First-principles data

compound	space group	functional	electronic density of states at the Fermi level N(EF) [per eV per atom]
O6 Pd1 Sr2 Y1	Fm-3m, No. 225	DFT (r2SCAN)	0.44
Ca1 O12 Pd3 Rh4	Im-3, No. 204	DFT (r2SCAN)	0.56